First-principles data

Calculations on a sheet of Pt2SSe3 in Cm (2 layers) with r2SCAN+D3(BJ) (remark: doubtful) yield a VBM depth below vacuum of 5.63 eV.
With r2SCAN, we obtain for LaMnAl3 in Pm-3m an a-axis lattice constant of 4.609 Å.
With r2SCAN, we obtain for a (100) film of MnAu3 (≈8-Å-thick layer) a vacuum work function of 4.78 eV.
Calculations on the (001) surface of TiPd8 in I4/mmm (7.7 Å film) with BLYP (remark: doubtful: it includes the strain energy of another functional's geometry) yield a surface energy per unit area of 1.13 J/m^2.
With r2SCAN, we obtain for Ru6Al5P in Immm an a-axis lattice constant of 4.182 Å, a b of 5.939 Å and a c lattice constant of 12.55 Å.
Calculations on Sc2Pt3Sn(10-10) in P-3m1 (thickness t = 4.0 Å) with PBEsol yield a surface energy per unit area of 1.42 J/m^2.
With r2SCAN, we obtain for Li replacing Ir (Li_Ir) in A15 V3Ir in Pm-3n (1/8 substitution) an a-axis lattice constant of 4.753 Å, a mean distance between the dopant and its 12 nearest neighbours of 2.670 Å and a per-atom volume change ΔV/V_0 of -0.195 %.
With PET-OMat-S+D3(BJ) (machine-learned potential), we obtain for SnPt3S4Se4 in Cm a formation energy per atom of -0.42 eV atom⁻¹.
Calculations on ScHfCo2(110) in P4/mmm (thickness t = 4.4 Å) with LDA (remark: doubtful: it includes the strain energy of another functional's geometry) yield a surface energy per unit area of 2.06 J/m^2.
Calculations on AgPS in Pnma with SevenNet-0 (machine-learned potential) (remark: without LO-TO splitting) yield a highest phonon wavenumber at q = 0 (without LO–TO splitting) of 439 1/cm.
Calculations on I substituting for Te (site 1 of 3) in Hg2SeTe in P3m1 (1 in 9) with r2SCAN yield a ΔE_sub of -0.10 eV.
Calculations on the (11-20) surface of CaAlAsO in P63mc (5.8 Å film) with sX-LDA yield an electron affinity χ of 2.98 eV.
Calculations on Bi replacing Ta (BiTa) in rock-salt TaC in Fm-3m (1/27 substitution) with r2SCAN+SOC yield an electronic DOS in a window of about ±0.4 eV centered on the Fermi energy of 0.259 states/eV per atom.
Calculations on SrFeRhAs2 in I-4m2 with HSE06 yield an electronic DOS in a window of about ±0.4 eV centered on the Fermi energy of 0.294 states/eV per atom.
Calculations on Pt replacing Pd (PtPd) (next to 2 Al, 7 Pd and 4 Sc) in Sc2Pd5Al in Pbam (1/20 substitution) with r2SCAN yield a ΔE_sub of -0.60 eV.
Calculations on Pb4CdS5(100) in I4/m (thickness t = 9.2 Å) with MS-PBEl yield a computed band gap of 1.30 eV.
With PBEsol, we obtain for Zr replacing Lu (ZrLu) (site 2 of 2) in Lu2ZnO4 in C2/m (1/8 substitution) an a-axis lattice constant of 13.02 Å, a b of 3.462 Å, a c lattice constant of 9.485 Å, a mean distance between the dopant and its 7 nearest neighbours of 2.186 Å and a per-atom volume change ΔV/V_0 of -1.609 %.
With r2SCAN+D3(BJ), we obtain for a sheet of SiS in Cmc2_1 (2-layer) an energy of cleavage of 0.26 J/m^2.
With PBEsol, we obtain for Ce substituting for Sr (6-fold site) in Sr3V2O8 in R-3m (1 in 6) a total magnetization of the cell of 2 μB and a largest single-site spin moment (m_max) of 1.028 μB.
Calculations on the (100) surface of Sr2CoTcO6 in I4/m (8.2 Å film) with N12 (remark: not the ground state) yield an electronic DOS in a window of about ±0.2 eV centered on the Fermi energy of 0.419 states/eV per atom, a degree of spin polarisation around E_F of -95.66 % and a largest single-site spin moment (m_max) of 2.394 μB.
Calculations on ZrCoSi(001) in Pnma (thickness t = 17.6 Å) with SG4 (remark: doubtful: it includes the strain energy of another functional's geometry) yield a surface energy per unit area of 2.86 J/m^2.
With r2SCAN, we obtain for K2LaBiSe4 in P2/m a formation energy per atom of -1.51 eV atom⁻¹.
Calculations on Na2BaSrB2O6 in Cm with PBEsol yield a mean Ba–neighbor distance (17 nearest neighbors) of 2.990 Å and a mean Sr–neighbor distance (17 nearest neighbors) of 2.941 Å.
Calculations on V2Pt3(110) in I4/mmm (thickness t = 3.8 Å) with HSEsol yield a computed band gap of 0.00 eV.